{"compound": "hexagonal Ca3IrAl3Si2 (calcium iridium aluminum silicide)", "space_group": "#189", "system": "Mössbauer hyperfine parameters of 193Ir", "method": "r2SCAN", "isomeric shift of iridium referred to Ir metal [mm/s]": 0.64}
{"compound": "orthorhombic Zr2RhIrGe2 (zirconium rhodium iridium germanide)", "space_group": "#26", "system": "Mössbauer hyperfine parameters of 193Ir", "method": "r2SCAN", "isomeric shift of iridium referred to Ir metal [mm/s]": -0.09}
{"compound": "monoclinic Ni3Ir2B2 (nickel iridium boride)", "space_group": "#12", "system": "Mössbauer hyperfine parameters of 193Ir", "method": "r2SCAN", "isomeric shift of iridium referred to Ir metal [mm/s]": -0.57}
{"compound": "BaIrSbO6", "space_group": "P312", "system": "193Ir Mössbauer spectrum", "method": "r2SCAN", "isomeric shift of iridium referred to Ir metal [mm/s]": -0.07}
{"compound": "Sc2MgIr2", "space_group": "Immm", "system": "193Ir Mössbauer spectrum", "method": "r2SCAN", "isomeric shift of iridium referred to Ir metal [mm/s]": 1.75}
{"compound": "tetragonal intermetallic Zr4IrPt", "space_group": "#124", "system": "Mössbauer hyperfine parameters of 193Ir", "method": "r2SCAN", "isomeric shift of iridium referred to Ir metal [mm/s]": 2.36}
{"compound": "orthorhombic intermetallic Ni14IrZn", "space_group": "#38", "system": "Mössbauer hyperfine parameters of 193Ir", "method": "r2SCAN", "isomeric shift of iridium referred to Ir metal [mm/s]": 0.93}
{"compound": "ZrIr2Zn", "space_group": "Fm-3m", "system": "193Ir Mössbauer spectrum", "method": "r2SCAN", "isomeric shift of iridium referred to Ir metal [mm/s]": -0.11, "quadrupole splitting (QS) at the Ir site [mm/s]": 0.00}
{"compound": "Ir2PtZn4", "space_group": "Cmmm", "system": "193Ir Mössbauer spectrum", "method": "r2SCAN", "isomeric shift of iridium referred to Ir metal [mm/s]": -0.88}
{"compound": "Sr3Ir2O7", "space_group": "I4/mmm", "system": "193Ir Mössbauer spectrum", "method": "r2SCAN", "isomeric shift of iridium referred to Ir metal [mm/s]": -1.30}
{"compound": "trigonal ZnPtIrO6 (zinc platinum iridium oxide)", "space_group": "#163", "system": "Mössbauer hyperfine parameters of 193Ir", "method": "r2SCAN", "isomeric shift of iridium referred to Ir metal [mm/s]": 0.57}
{"compound": "YHf2Ir2", "space_group": "I4/mmm", "system": "193Ir Mössbauer spectrum", "method": "r2SCAN", "isomeric shift of iridium referred to Ir metal [mm/s]": 2.58}